Computed values

| formula | symmetry | case | theory | remark | result |
|---|---|---|---|---|---|
| monoclinic TaV5C6 | C2/m | (010) face, 13.3 Å film | WC | - | mean density of states in a window of roughly ±0.2 eV centred on EF 0.557 states/eV per atom |
| Co3Pd | - | (0001) thin film, about 8 Å thick, with W for the outermost Pd | LDA | - | mean density of states in a window of roughly ±0.2 eV centred on EF 1.317 states/eV per atom; spin polarisation of the electronic states near the Fermi level -44.74 %; maximum local spin moment 1.166 Bohr magnetons |
| Ta2Ni3Al | P63/mmc | (10-10) surface, 4.2 Å film | v2-sregTM | doubtful: the result may owe much to the strain of another method's geometry | mean density of states in a window of roughly ±0.2 eV centred on EF 1.144 states/eV per atom |
| cubic La3Sb | Pm-3m | - | r2SCAN | - | mean density of states in a window of roughly ±0.2 eV centred on EF 1.173 states/eV per atom; mean Fermi velocity ⟨vF⟩ 4.122 10⁵ m/s |